First-principles data

## Ge7S2SeTe4 in R3m, No. 160
vdW-DF-C09 results
remark: doubtful: it includes the strain energy of another functional's geometry
heat of formation: -0.22 eV/atom

## lead iron zirconium oxide PbFe2ZrO6 in R32, No. 155
PBEsol results
remark: doubtful
heat of formation: -1.71 eV/atom

## magnesium cadmium zinc telluride MgCdZn2Te4 in P3m1, No. 156
r2SCAN+D3(BJ) results
remark: doubtful: it includes the strain energy of another functional's geometry
heat of formation: -0.63 eV/atom

## Ag4SbBi in F-43m, No. 216
r2SCAN+SOC results
heat of formation: 0.16 eV/atom

## Ir-Ti compound IrTi7 in I4/mmm, No. 139
PBEsol results
heat of formation: -0.24 eV/atom

## V-Cr-Fe compound V5CrFe4 in P4/mmm, No. 123
rVV10 results
remark: doubtful
heat of formation: -0.15 eV/atom

## lead cadmium chloride Pb2CdCl6 in P-31m, No. 162
LDA results
remark: doubtful: it includes the strain energy of another functional's geometry
heat of formation: -1.23 eV/atom

## SrMg2SnGe in I4mm
vdW-DF2 results
remark: doubtful: it includes the strain energy of another functional's geometry
heat of formation: -0.40 eV/atom